First-principles data

With AM05, we obtain for Pd5PbAs (P4/mmm) ((001)-plane biaxial strain: -2.4%, cell clamped out of plane) (remark: doubtful) a density of states within about 0.2 eV of the Fermi energy of 0.381 states/eV per atom.